Relaxed structures from a DFT study of these cases:
- a layer of atomic O on the N-terminated ε-TaN(10-11) surface; 9.5 O atoms/nm²
- subsurface interstitial O under the N-terminated ε-TaN(10-11) surface
- inward diffusion of O at the N-terminated ε-TaN(10-11) surface
- outward diffusion of O at the N-terminated ε-TaN(10-11) surface
- the transition state for diffusion of O into the N-terminated ε-TaN(10-11) surface

They can include metastable forms, forms that only their symmetry keeps from distorting, and reference structures, such as a clean host or a free molecule. Many lattices were held, and may come from another functional. Learned potentials proposed many of the starting structures, and made any amorphous part.

A slab (45 N, 8 O and 45 Ta atoms), relaxed in rev-vdW-DF2 with the first 33 atoms held:
98
Lattice="9.488 0 0 -3.4012 8.8574 0 0 0 25.2" pbc="T T F"
N 0.359 2.33 5.5
N 5.551 5.282 5.5
N 1.255 8.235 5.5
Ta 6.535 0.306 6.053
Ta 2.239 3.258 6.053
Ta -2.057 6.211 6.053
Ta 0.359 0.523 6.462
N 7.238 2.316 6.462
Ta 5.551 3.475 6.462
N 2.942 5.268 6.462
Ta 1.254 6.428 6.462
N -1.355 8.221 6.462
Ta 3.671 0.74 6.87
Ta -0.625 3.692 6.87
Ta 4.566 6.645 6.87
N 3.864 2.828 7.423
N -0.433 5.78 7.423
N 4.759 8.732 7.423
N 5.551 0.68 7.949
N 1.254 3.633 7.949
N 6.446 6.585 7.949
Ta 7.431 1.608 8.502
Ta 3.134 4.561 8.502
Ta -1.162 7.513 8.502
N 2.942 0.666 8.91
Ta 1.254 1.825 8.91
N -1.355 3.619 8.91
Ta 6.446 4.778 8.91
N 3.837 6.571 8.91
Ta 2.15 7.73 8.91
Ta 4.566 2.043 9.318
Ta 0.27 4.995 9.318
Ta 5.462 7.948 9.318
N -0.429 1.18 9.874
N 4.768 4.131 9.883
N 0.467 7.085 9.877
N 6.447 1.986 10.408
N 2.154 4.936 10.402
N -2.144 7.884 10.399
Ta 8.329 2.914 10.962
Ta 4.038 5.864 10.961
Ta -0.267 8.823 10.955
Ta 6.441 0.173 11.347
N 3.844 1.979 11.359
Ta 2.163 3.139 11.373
N -0.455 4.921 11.364
Ta -2.141 6.083 11.364
N 4.73 7.876 11.356
Ta 0.282 0.394 11.765
Ta 5.479 3.359 11.803
Ta 1.172 6.298 11.779
N 0.48 2.475 12.327
N 5.671 5.433 12.339
N 1.356 8.386 12.314
N 2.151 0.314 12.862
N 7.359 3.256 12.873
N 3.05 6.212 12.856
Ta 4.019 1.288 13.411
Ta -0.232 4.196 13.428
Ta 4.918 7.178 13.419
Ta -1.262 7.346 13.749
N 9.017 0.317 13.753
Ta 7.298 1.406 13.754
Ta 3.027 4.397 13.764
N 0.424 6.214 13.795
N 4.753 3.306 13.871
Ta 2.084 7.61 14.213
Ta 1.143 1.674 14.25
Ta 6.461 4.658 14.288
N 5.578 0.805 14.646
N 6.529 6.729 14.645
N 1.375 3.737 14.727
N 3.13 1.667 15.362
N -1.125 4.486 15.366
N 3.996 7.703 15.407
Ta 5.103 2.446 15.929
Ta 5.957 8.286 15.89
Ta 0.774 5.36 15.987
N 1.181 7.453 16.064
N 0.281 1.525 16.25
N 5.768 4.397 16.218
Ta 8.096 2.634 16.408
Ta 2.15 2.424 16.897
N 6.596 1.432 17
Ta 2.724 8.278 17.107
N 1.906 4.421 17.288
N -2.552 7.429 17.302
Ta -0.397 8.039 17.29
Ta 6.957 5.345 17.478
O 4.043 2.963 17.601
O -0.447 6.106 17.552
O 2.262 0.876 17.996
O -1.438 3.765 17.962
O 3.499 6.864 18.093
O 1.192 8.482 18.335
Ta 3.684 4.897 18.4
O 5.655 5.184 18.791
O 3.091 4.593 19.996

A slab (45 N, 8 O and 45 Ta atoms), relaxed in rev-vdW-DF2 with the first 33 atoms held:
98
Lattice="9.488 0 0 -3.4012 8.8574 0 0 0 25.2" pbc="T T F"
N 0.359 2.33 5.5
N 5.551 5.282 5.5
N 1.255 8.235 5.5
Ta 6.535 0.306 6.053
Ta 2.239 3.258 6.053
Ta -2.057 6.211 6.053
Ta 0.359 0.523 6.462
N 7.238 2.316 6.462
Ta 5.551 3.475 6.462
N 2.942 5.268 6.462
Ta 1.254 6.428 6.462
N -1.355 8.221 6.462
Ta 3.671 0.74 6.87
Ta -0.625 3.692 6.87
Ta 4.566 6.645 6.87
N 3.864 2.828 7.423
N -0.433 5.78 7.423
N 4.759 8.732 7.423
N 5.551 0.68 7.949
N 1.254 3.633 7.949
N 6.446 6.585 7.949
Ta 7.431 1.608 8.502
Ta 3.134 4.561 8.502
Ta -1.162 7.513 8.502
N 2.942 0.666 8.91
Ta 1.254 1.825 8.91
N -1.355 3.619 8.91
Ta 6.446 4.778 8.91
N 3.837 6.571 8.91
Ta 2.15 7.73 8.91
Ta 4.566 2.043 9.318
Ta 0.27 4.995 9.318
Ta 5.462 7.948 9.318
N -0.426 1.18 9.885
N 4.765 4.128 9.873
N 0.463 7.087 9.87
N 6.456 1.98 10.409
N 2.152 4.928 10.4
N -2.149 7.897 10.41
Ta 4.03 5.863 10.942
Ta 8.342 2.91 10.974
Ta -0.27 8.819 10.955
Ta -2.131 6.094 11.35
Ta 6.45 0.183 11.37
N 3.844 1.967 11.36
Ta 2.163 3.126 11.351
N -0.458 4.926 11.365
N 4.729 7.882 11.356
Ta 0.272 0.403 11.807
Ta 5.487 3.336 11.77
Ta 1.161 6.301 11.762
N 0.488 2.499 12.335
N 5.659 5.44 12.29
N 1.356 8.383 12.302
N 3.049 6.21 12.827
N 2.15 0.303 12.899
N 7.37 3.249 12.9
Ta 4.029 1.248 13.409
Ta -0.228 4.269 13.429
Ta 4.908 7.182 13.381
N 4.803 3.245 13.794
Ta 3.113 4.428 13.844
N 0.444 6.256 13.79
N 9.029 0.319 13.894
Ta 7.323 1.463 13.917
Ta -1.257 7.385 13.874
Ta 6.392 4.706 14.145
Ta 1.179 1.743 14.24
Ta 2.05 7.549 14.196
N 1.379 3.797 14.67
N 6.466 6.685 14.656
N 5.54 0.723 14.751
N 3.065 1.625 15.315
N 3.987 7.53 15.323
N -1.005 4.672 15.437
Ta 4.967 2.591 15.818
Ta 5.995 8.32 15.963
N 7.015 1.941 16.081
N 5.819 4.443 16.1
N 1.352 7.362 16.121
N -1.411 7.666 16.082
N 0.484 1.383 16.204
Ta 1.253 5.222 16.16
Ta 4.203 5.683 16.201
Ta -0.782 2.996 16.576
Ta 6.367 0.03 16.683
Ta -2.061 5.673 16.901
Ta 2.252 2.145 17.097
O 5.807 6.681 17.308
N 1.015 3.659 17.412
O 2.806 5.591 17.416
O 8.092 0.022 17.459
O 4.038 2.843 17.507
Ta 0.025 7.98 17.466
O 7.748 4.023 17.899
O 5.095 0.135 18.09
O -0.456 6.274 18.12
O 2.377 0.62 18.228

A slab (45 N, 8 O and 45 Ta atoms), relaxed in rev-vdW-DF2 with the first 33 atoms held:
98
Lattice="9.488 0 0 -3.4012 8.8574 0 0 0 25.2" pbc="T T F"
N 0.359 2.33 5.5
N 5.551 5.282 5.5
N 1.255 8.235 5.5
Ta 6.535 0.306 6.053
Ta 2.239 3.258 6.053
Ta -2.057 6.211 6.053
Ta 0.359 0.523 6.462
N 7.238 2.316 6.462
Ta 5.551 3.475 6.462
N 2.942 5.268 6.462
Ta 1.254 6.428 6.462
N -1.355 8.221 6.462
Ta 3.671 0.74 6.87
Ta -0.625 3.692 6.87
Ta 4.566 6.645 6.87
N 3.864 2.828 7.423
N -0.433 5.78 7.423
N 4.759 8.732 7.423
N 5.551 0.68 7.949
N 1.254 3.633 7.949
N 6.446 6.585 7.949
Ta 7.431 1.608 8.502
Ta 3.134 4.561 8.502
Ta -1.162 7.513 8.502
N 2.942 0.666 8.91
Ta 1.254 1.825 8.91
N -1.355 3.619 8.91
Ta 6.446 4.778 8.91
N 3.837 6.571 8.91
Ta 2.15 7.73 8.91
Ta 4.566 2.043 9.318
Ta 0.27 4.995 9.318
Ta 5.462 7.948 9.318
N -0.436 1.181 9.872
N 4.764 4.141 9.883
N 0.473 7.074 9.878
N 6.444 1.99 10.405
N 2.156 4.927 10.412
N -2.147 7.884 10.394
Ta -0.265 8.808 10.939
Ta 8.316 2.923 10.957
Ta 4.031 5.871 10.973
N 3.863 1.971 11.317
Ta -2.133 6.078 11.348
Ta 6.436 0.182 11.36
Ta 2.137 3.127 11.366
N -0.45 4.923 11.371
N 4.721 7.883 11.362
Ta 0.263 0.395 11.755
Ta 5.471 3.36 11.805
Ta 1.18 6.28 11.802
N 0.4 2.486 12.31
N 5.672 5.453 12.32
N 1.365 8.355 12.324
N 2.142 0.282 12.778
N 7.354 3.282 12.858
N 3.068 6.203 12.914
Ta 4.082 1.235 13.378
O 2.586 2.565 13.353
Ta 4.926 7.182 13.434
Ta -0.254 4.205 13.468
N 8.942 0.328 13.777
Ta 7.26 1.462 13.776
N 0.434 6.231 13.826
Ta -1.229 7.398 13.769
N 4.829 3.356 13.887
Ta 3.052 4.45 13.96
Ta 6.461 4.743 14.228
Ta 2.115 7.614 14.247
Ta 0.98 1.664 14.31
N 6.555 6.803 14.689
N 5.545 0.847 14.754
N 1.276 3.769 14.914
N 2.046 0.003 15.356
N -1.221 4.584 15.403
N 4.026 7.51 15.526
Ta 5.096 2.695 15.903
Ta 0.655 5.523 16.002
N 1.107 7.562 16.039
Ta 5.964 8.365 15.962
N 5.651 4.701 16.126
N 0.146 1.608 16.258
Ta 8.046 2.761 16.449
Ta 2.158 2.86 16.704
N 6.531 1.613 17.03
Ta 3.89 5.481 17.083
Ta 2.526 8.534 17.111
Ta -0.631 8.363 17.18
N 1.983 4.801 17.312
Ta 6.946 5.533 17.416
O -0.568 6.3 17.441
O 4.009 3.363 17.466
N -2.623 7.657 17.491
O 2.273 1.268 17.807
O 7.881 3.941 18.014
O 3.422 7.166 18.051
O 1.042 8.753 18.258
O 5.39 5.505 18.474

A slab (45 N, 8 O and 45 Ta atoms), relaxed in rev-vdW-DF2 with the first 33 atoms held:
98
Lattice="9.488 0 0 -3.4012 8.8574 0 0 0 25.2" pbc="T T F"
N 0.359 2.33 5.5
N 5.551 5.282 5.5
N 1.255 8.235 5.5
Ta 6.535 0.306 6.053
Ta 2.239 3.258 6.053
Ta -2.057 6.211 6.053
Ta 0.359 0.523 6.462
N 7.238 2.316 6.462
Ta 5.551 3.475 6.462
N 2.942 5.268 6.462
Ta 1.254 6.428 6.462
N -1.355 8.221 6.462
Ta 3.671 0.74 6.87
Ta -0.625 3.692 6.87
Ta 4.566 6.645 6.87
N 3.864 2.828 7.423
N -0.433 5.78 7.423
N 4.759 8.732 7.423
N 5.551 0.68 7.949
N 1.254 3.633 7.949
N 6.446 6.585 7.949
Ta 7.431 1.608 8.502
Ta 3.134 4.561 8.502
Ta -1.162 7.513 8.502
N 2.942 0.666 8.91
Ta 1.254 1.825 8.91
N -1.355 3.619 8.91
Ta 6.446 4.778 8.91
N 3.837 6.571 8.91
Ta 2.15 7.73 8.91
Ta 4.566 2.043 9.318
Ta 0.27 4.995 9.318
Ta 5.462 7.948 9.318
N -0.429 1.177 9.877
N 4.763 4.139 9.874
N 0.47 7.08 9.88
N 6.447 1.987 10.401
N 2.152 4.928 10.416
N -2.146 7.888 10.395
Ta 8.333 2.909 10.957
Ta 4.029 5.872 10.965
Ta -0.264 8.819 10.952
N 3.842 1.986 11.347
Ta -2.133 6.082 11.347
Ta 6.44 0.177 11.355
Ta 2.147 3.132 11.391
N -0.451 4.915 11.368
N 4.727 7.881 11.362
Ta 0.272 0.389 11.772
Ta 5.478 3.37 11.772
Ta 1.167 6.293 11.791
N 5.668 5.448 12.312
N 1.36 8.384 12.329
N 0.468 2.459 12.352
N 2.171 0.34 12.833
N 7.362 3.266 12.843
N 3.048 6.195 12.887
Ta 4.056 1.308 13.367
Ta -0.246 4.181 13.444
Ta 4.917 7.168 13.43
N 8.973 0.32 13.798
Ta 7.285 1.442 13.751
N 4.764 3.335 13.815
Ta 3.007 4.401 13.836
N 0.406 6.217 13.815
Ta -1.27 7.377 13.768
Ta 6.446 4.697 14.203
Ta 2.079 7.598 14.238
Ta 1.123 1.617 14.315
N 5.59 0.821 14.688
N 6.501 6.733 14.701
N 1.319 3.71 14.832
O 3.186 1.859 15.263
N -1.216 4.532 15.359
N -1.577 8.667 15.4
N 3.97 7.455 15.497
Ta 5.061 2.62 15.851
Ta 0.596 5.505 15.954
N 1.021 7.568 16.016
Ta 5.893 8.327 15.995
N 5.615 4.6 16.084
N 0.118 1.596 16.244
Ta 8.021 2.744 16.425
Ta 2.009 2.816 16.73
N 6.474 1.616 17.011
Ta 3.797 5.442 17.005
Ta 2.455 8.516 17.083
Ta -0.734 8.3 17.186
N 1.914 4.779 17.281
O 3.919 3.294 17.368
Ta 6.854 5.488 17.392
O -0.651 6.26 17.399
N -2.729 7.615 17.541
O 2.164 1.222 17.825
O 7.808 3.922 17.997
O 3.326 7.122 18.004
O 0.965 8.758 18.219
O 5.279 5.446 18.417

A slab (45 N, 8 O and 45 Ta atoms), relaxed in rev-vdW-DF2 with the first 33 atoms held:
98
Lattice="9.488 0 0 -3.4012 8.8574 0 0 0 25.2" pbc="T T F"
N 0.359 2.33 5.5
N 5.551 5.282 5.5
N 1.255 8.235 5.5
Ta 6.535 0.306 6.053
Ta 2.239 3.258 6.053
Ta -2.057 6.211 6.053
Ta 0.359 0.523 6.462
N 7.238 2.316 6.462
Ta 5.551 3.475 6.462
N 2.942 5.268 6.462
Ta 1.254 6.428 6.462
N -1.355 8.221 6.462
Ta 3.671 0.74 6.87
Ta -0.625 3.692 6.87
Ta 4.566 6.645 6.87
N 3.864 2.828 7.423
N -0.433 5.78 7.423
N 4.759 8.732 7.423
N 5.551 0.68 7.949
N 1.254 3.633 7.949
N 6.446 6.585 7.949
Ta 7.431 1.608 8.502
Ta 3.134 4.561 8.502
Ta -1.162 7.513 8.502
N 2.942 0.666 8.91
Ta 1.254 1.825 8.91
N -1.355 3.619 8.91
Ta 6.446 4.778 8.91
N 3.837 6.571 8.91
Ta 2.15 7.73 8.91
Ta 4.566 2.043 9.318
Ta 0.27 4.995 9.318
Ta 5.462 7.948 9.318
N -0.429 1.18 9.879
N 4.756 4.143 9.871
N 0.476 7.072 9.882
N 6.453 1.992 10.389
N 2.148 4.923 10.422
N -2.149 7.873 10.412
Ta -0.273 8.793 10.942
Ta 8.33 2.932 10.95
Ta 4.021 5.874 10.973
N 3.855 1.962 11.297
Ta 6.452 0.185 11.354
Ta 2.134 3.119 11.367
N -0.459 4.941 11.377
Ta -2.151 6.082 11.403
N 4.732 7.885 11.369
Ta 5.486 3.362 11.749
Ta 0.278 0.405 11.771
Ta 1.181 6.289 11.817
N 0.416 2.504 12.328
N 5.632 5.452 12.341
N 1.374 8.34 12.291
N 2.142 0.253 12.832
N 7.356 3.314 12.841
N 3.08 6.212 12.927
Ta 4.106 1.209 13.294
O 2.604 2.545 13.431
Ta 4.97 7.207 13.427
Ta -0.268 4.247 13.455
N 4.853 3.213 13.722
N 8.956 0.353 13.787
Ta 7.265 1.495 13.757
N 0.412 6.289 13.882
Ta -1.28 7.405 13.886
Ta 3.086 4.455 13.979
Ta 0.954 1.717 14.335
Ta 6.377 4.668 14.277
Ta 2.141 7.645 14.267
N 5.533 0.856 14.693
N 1.276 3.807 14.915
N 6.492 6.699 14.948
N -1.257 4.647 15.334
N 4.017 7.559 15.328
N 1.873 0.062 15.49
N 4.356 4.703 15.511
Ta 5.135 2.65 15.772
Ta 5.777 8.543 15.9
Ta 0.597 5.559 15.97
N 1.563 7.413 16.244
N -0.052 1.71 16.251
O 3.323 2.288 16.434
Ta 7.874 2.961 16.461
Ta 3.44 6.096 16.793
Ta 1.607 2.901 16.992
Ta 6.848 5.822 16.974
O -0.722 6.626 17.143
N 6.3 1.768 17.165
N 1.964 4.841 17.349
Ta -1.146 8.668 17.426
Ta 2.181 8.775 17.502
N -2.911 7.824 17.598
O 5.121 5.583 17.727
O 7.565 4.276 17.887
O 3.466 7.623 18.208
O 1.665 1.482 18.289
O 0.582 8.808 18.475

A slab (45 N, 8 O and 45 Ta atoms), relaxed in rev-vdW-DF2 with the first 33 atoms held:
98
Lattice="9.488 0 0 -3.4012 8.8574 0 0 0 25.2" pbc="T T F"
N 0.359 2.33 5.5
N 5.551 5.282 5.5
N 1.255 8.235 5.5
Ta 6.535 0.306 6.053
Ta 2.239 3.258 6.053
Ta -2.057 6.211 6.053
Ta 0.359 0.523 6.462
N 7.238 2.316 6.462
Ta 5.551 3.475 6.462
N 2.942 5.268 6.462
Ta 1.254 6.428 6.462
N -1.355 8.221 6.462
Ta 3.671 0.74 6.87
Ta -0.625 3.692 6.87
Ta 4.566 6.645 6.87
N 3.864 2.828 7.423
N -0.433 5.78 7.423
N 4.759 8.732 7.423
N 5.551 0.68 7.949
N 1.254 3.633 7.949
N 6.446 6.585 7.949
Ta 7.431 1.608 8.502
Ta 3.134 4.561 8.502
Ta -1.162 7.513 8.502
N 2.942 0.666 8.91
Ta 1.254 1.825 8.91
N -1.355 3.619 8.91
Ta 6.446 4.778 8.91
N 3.837 6.571 8.91
Ta 2.15 7.73 8.91
Ta 4.566 2.043 9.318
Ta 0.27 4.995 9.318
Ta 5.462 7.948 9.318
N -0.426 1.178 9.878
N 4.757 4.139 9.869
N 0.471 7.079 9.881
N 6.452 1.981 10.393
N 2.146 4.931 10.411
N -2.147 7.875 10.41
Ta 8.334 2.916 10.952
Ta 4.025 5.874 10.967
Ta -0.267 8.808 10.954
N 3.842 1.966 11.332
Ta 6.446 0.18 11.365
Ta 2.146 3.119 11.351
N -0.46 4.931 11.371
Ta -2.15 6.079 11.393
N 4.736 7.88 11.372
Ta 5.481 3.357 11.739
Ta 0.281 0.398 11.774
Ta 1.175 6.304 11.804
N 0.475 2.477 12.334
N 1.358 8.38 12.311
N 5.642 5.438 12.35
N 7.359 3.27 12.848
N 2.155 0.321 12.857
N 3.076 6.216 12.896
Ta 4.033 1.267 13.346
Ta -0.254 4.218 13.421
Ta 4.985 7.196 13.43
N 4.786 3.194 13.683
N 8.998 0.344 13.802
Ta 7.273 1.452 13.768
Ta 3.049 4.392 13.821
N 0.402 6.27 13.848
Ta -1.292 7.391 13.855
Ta 2.13 7.64 14.24
Ta 1.114 1.685 14.288
Ta 6.367 4.617 14.281
N 5.528 0.854 14.736
N 1.328 3.756 14.792
N 6.476 6.639 14.934
O 3.092 1.947 15.214
N -1.231 4.591 15.299
N 4.009 7.562 15.295
N 4.331 4.733 15.355
N -1.614 8.72 15.479
Ta 5.027 2.662 15.837
Ta 0.602 5.509 15.911
Ta 5.786 8.529 15.947
N 0.102 1.712 16.203
N 1.506 7.359 16.175
Ta 7.935 2.827 16.4
Ta 3.466 6.036 16.715
Ta 2.029 2.854 16.779
Ta 6.893 5.707 16.94
N 6.419 1.741 17.063
O -0.671 6.49 17.187
N 1.954 4.81 17.252
Ta 2.239 8.751 17.341
O 3.907 2.881 17.377
Ta -1.081 8.495 17.377
O 5.134 5.513 17.627
N -2.888 7.768 17.6
O 7.644 4.179 17.824
O 1.881 1.407 18.04
O 3.522 7.603 18.07
O 0.691 8.764 18.377

A slab (45 N, 8 O and 45 Ta atoms), relaxed in rev-vdW-DF2 with the first 33 atoms held:
98
Lattice="9.488 0 0 -3.4012 8.8574 0 0 0 25.2" pbc="T T F"
N 0.359 2.33 5.5
N 5.551 5.282 5.5
N 1.255 8.235 5.5
Ta 6.535 0.306 6.053
Ta 2.239 3.258 6.053
Ta -2.057 6.211 6.053
Ta 0.359 0.523 6.462
N 7.238 2.316 6.462
Ta 5.551 3.475 6.462
N 2.942 5.268 6.462
Ta 1.254 6.428 6.462
N -1.355 8.221 6.462
Ta 3.671 0.74 6.87
Ta -0.625 3.692 6.87
Ta 4.566 6.645 6.87
N 3.864 2.828 7.423
N -0.433 5.78 7.423
N 4.759 8.732 7.423
N 5.551 0.68 7.949
N 1.254 3.633 7.949
N 6.446 6.585 7.949
Ta 7.431 1.608 8.502
Ta 3.134 4.561 8.502
Ta -1.162 7.513 8.502
N 2.942 0.666 8.91
Ta 1.254 1.825 8.91
N -1.355 3.619 8.91
Ta 6.446 4.778 8.91
N 3.837 6.571 8.91
Ta 2.15 7.73 8.91
Ta 4.566 2.043 9.318
Ta 0.27 4.995 9.318
Ta 5.462 7.948 9.318
N -0.432 1.173 9.884
N 4.759 4.144 9.881
N 0.471 7.077 9.869
N 6.45 1.988 10.396
N 2.152 4.935 10.401
N -2.15 7.873 10.408
Ta 8.318 2.926 10.944
Ta -0.269 8.805 10.935
Ta 4.032 5.878 10.985
N 3.861 1.965 11.302
Ta 2.13 3.125 11.334
Ta 6.463 0.181 11.366
N -0.468 4.942 11.36
Ta -2.163 6.08 11.393
N 4.743 7.867 11.417
Ta 0.268 0.379 11.783
Ta 5.477 3.355 11.777
Ta 1.177 6.297 11.78
N 0.399 2.491 12.294
N 1.377 8.367 12.292
N 5.646 5.441 12.374
N 2.148 0.273 12.781
N 7.363 3.293 12.839
N 3.047 6.237 12.888
Ta 4.079 1.229 13.345
O 2.578 2.572 13.312
Ta -0.254 4.245 13.426
Ta 4.92 7.112 13.598
N 8.979 0.295 13.825
Ta 7.298 1.466 13.764
N 4.844 3.218 13.778
N 0.412 6.278 13.793
Ta -1.243 7.419 13.837
Ta 3.046 4.448 13.913
Ta 2.105 7.665 14.222
Ta 0.978 1.734 14.308
Ta 6.446 4.649 14.295
N 5.569 0.868 14.729
N 1.269 3.828 14.864
N 4.533 5.325 14.978
N 6.636 6.716 15.002
N 1.973 0.089 15.346
N -1.199 4.663 15.349
N 3.99 7.718 15.576
Ta 5.109 2.71 15.813
Ta 0.661 5.64 15.911
N 1.061 7.711 15.989
Ta 6.006 8.549 16.021
N 0.165 1.74 16.292
Ta 8.02 2.884 16.445
Ta 2.135 3.002 16.673
Ta 3.807 5.814 16.858
N 6.497 1.762 17.012
Ta 7.171 5.815 16.979
Ta 2.516 8.695 17.031
O 4.074 3.58 17.197
N 2.015 4.957 17.192
Ta -0.586 8.52 17.167
O -0.457 6.434 17.447
N -2.509 7.853 17.539
O 2.375 1.455 17.78
O 5.471 5.65 17.805
O 7.817 4.169 17.861
O 3.41 7.351 18.039
O 4.471 0.024 18.242

A slab (45 N, 8 O and 45 Ta atoms), relaxed in rev-vdW-DF2 with the first 33 atoms held:
98
Lattice="9.488 0 0 -3.4012 8.8574 0 0 0 25.2" pbc="T T F"
N 0.359 2.33 5.5
N 5.551 5.282 5.5
N 1.255 8.235 5.5
Ta 6.535 0.306 6.053
Ta 2.239 3.258 6.053
Ta -2.057 6.211 6.053
Ta 0.359 0.523 6.462
N 7.238 2.316 6.462
Ta 5.551 3.475 6.462
N 2.942 5.268 6.462
Ta 1.254 6.428 6.462
N -1.355 8.221 6.462
Ta 3.671 0.74 6.87
Ta -0.625 3.692 6.87
Ta 4.566 6.645 6.87
N 3.864 2.828 7.423
N -0.433 5.78 7.423
N 4.759 8.732 7.423
N 5.551 0.68 7.949
N 1.254 3.633 7.949
N 6.446 6.585 7.949
Ta 7.431 1.608 8.502
Ta 3.134 4.561 8.502
Ta -1.162 7.513 8.502
N 2.942 0.666 8.91
Ta 1.254 1.825 8.91
N -1.355 3.619 8.91
Ta 6.446 4.778 8.91
N 3.837 6.571 8.91
Ta 2.15 7.73 8.91
Ta 4.566 2.043 9.318
Ta 0.27 4.995 9.318
Ta 5.462 7.948 9.318
N -0.425 1.175 9.884
N 4.758 4.14 9.869
N 0.468 7.081 9.873
N 6.455 1.983 10.393
N 2.15 4.927 10.404
N -2.15 7.879 10.411
Ta 8.335 2.917 10.948
Ta 4.029 5.877 10.97
Ta -0.27 8.812 10.951
N 3.848 1.968 11.336
Ta 6.45 0.183 11.37
Ta 2.146 3.115 11.351
N -0.469 4.934 11.359
Ta -2.163 6.083 11.393
N 4.734 7.878 11.402
Ta 5.485 3.36 11.737
Ta 0.273 0.391 11.792
Ta 1.168 6.298 11.774
N 0.468 2.478 12.33
N 1.363 8.382 12.308
N 5.633 5.449 12.367
N 2.169 0.339 12.839
N 7.365 3.282 12.839
N 3.062 6.211 12.892
Ta 4.04 1.275 13.352
Ta -0.243 4.229 13.41
Ta 4.933 7.185 13.5
N 4.788 3.192 13.676
N 8.981 0.336 13.822
Ta 7.282 1.465 13.772
Ta 3.035 4.383 13.796
N 0.384 6.261 13.774
Ta -1.3 7.392 13.842
Ta 2.065 7.626 14.213
Ta 1.12 1.7 14.294
Ta 6.403 4.627 14.272
N 5.565 0.861 14.767
N 1.334 3.79 14.793
N 6.484 6.64 14.952
N 4.396 4.865 15.227
O 3.117 2.005 15.259
N -1.208 4.634 15.306
N 3.91 7.535 15.443
N -1.635 8.786 15.368
Ta 5.019 2.769 15.828
Ta 0.576 5.627 15.908
N 0.951 7.681 15.932
Ta 5.86 8.529 16.015
N 0.165 1.751 16.271
Ta 7.948 2.828 16.408
Ta 1.978 2.887 16.779
Ta 3.652 5.723 16.911
Ta 7.062 5.756 16.95
Ta 2.471 8.761 16.884
N 6.34 1.876 17.059
Ta -0.704 8.438 17.159
O 3.888 3.421 17.296
N 1.84 4.861 17.258
O -0.553 6.414 17.452
N -2.664 7.788 17.521
O 7.804 4.148 17.815
O 5.365 5.511 17.772
O 2.169 1.35 17.886
O 3.359 7.402 17.917
O 4.4 0.081 18.092
